First-principles data

Ni2Pt2GeSi3 (space group Pm), -0.8% biaxial strain in the (100) plane by PBE -> D(E) averaged from about 0.2 eV below to about 0.2 eV above EF 0.345 states/eV per atom, half-trace of the in-plane stress tensor (compression negative) -2.108 GPa
MgZn (space group P-6m2), +0.75% biaxial strain in the (0001) plane by PBEsol -> D(E) averaged from about 0.2 eV below to about 0.2 eV above EF 0.297 states/eV per atom, mean magnitude of the group velocity on the Fermi surface 10.84 10⁵ m/s, elastic strain energy 0.677 meV atom⁻¹, half-trace of the in-plane stress tensor (compression negative) 0.596 GPa